Calculated properties

With r²SCAN, we obtain for Ba2Ag5GaAl4 [#38] (remark: metallic, and in good metals electrons carry most of the heat) a B/G of 1.80, a compressional wave velocity of 4.13 km/s, a transverse sound velocity of 2.33 km/s, an average speed of sound of 2.59 km/s, a TD of 275 K and a minimal lattice thermal conductivity (k_min) of 0.62 W m-1 K-1.
Calculations on Sn4SbTe2S [#10] with r2SCAN+rVV10 yield a S 3p-band center vs. EF (occupied states) of -3.40 eV.
With r²SCAN, we obtain for TiPdIn [Cmcm] a per-atom electron population of the occupied Ti(3d) states of 2.8, a Ti 3d-band center vs. EF (occupied states) of -1.75 eV, a per-atom electron population of the occupied Pd(4d) states of 9.3, a Pd 4d-band center vs. EF (occupied states) of -3.56 eV, a per-atom electron population of the occupied In(5s) states of 1.1 and an In 5s-band center vs. EF (occupied states) of -6.47 eV.
Calculations on SrAu2Si2 [#139] with r²SCAN yield a ρλ along the worst axis of 20.1 ×10⁻¹⁶ Ω m².
With r²SCAN, we obtain for Th3PN3 [#148] an EFG Vzz (Th) of 46.5 ×10²¹ V/m², a Th quadrupolar asymmetry parameter ηQ of 0.40, a magnitude of the Th quadrupole coupling constant of 3498 MHz, a highest Th NQR frequency of 1019 MHz, an EFG Vzz (P) of 0.24 ×10²¹ V/m² and a P quadrupolar asymmetry parameter ηQ of 0.00.
With r²SCAN, we obtain for VRhPdZn [#99] a plasma frequency ωp of 3.13 eV, a √⟨v_F²⟩ of 3.47 ×10⁵ m/s, a resistivity–mean free path product (ρλ) of 18.3 ×10⁻¹⁶ Ω m², a minimum plasma energy ħω_p of 2.95 eV, a plasma frequency along the direction where it is highest of 3.22 eV and a best-axis ρλ of 16.9 ×10⁻¹⁶ Ω m².
With r²SCAN, we obtain for Au2BiP2 [Cmcm] an EFG Vzz (Bi) of 13.6 ×10²¹ V/m², a Bi quadrupolar asymmetry parameter ηQ of 0.85, a magnitude of the Bi quadrupole coupling constant of 139 MHz, a highest Bi NQR frequency of 21.7 MHz, an EFG Vzz (P) of -5.78 ×10²¹ V/m² and a P quadrupolar asymmetry parameter ηQ of 0.53.
With r²SCAN, we obtain for V6CoGe [Pm-3] an average V Bader charge of 0.48 e, an average Co Bader charge of -1.46 e and an average Ge Bader charge of -1.43 e.